r²SCAN predicts that Hg4SSeTe3Zn (Cm, #8) has a lowest optical phonon at the zone centre (negative if imaginary) of 13.08 cm⁻¹. r2SCAN+D3(BJ) predicts that GaInSe2 (R3m, #160) has a lowest optical phonon at the zone centre (negative if imaginary) of 17.82 cm⁻¹.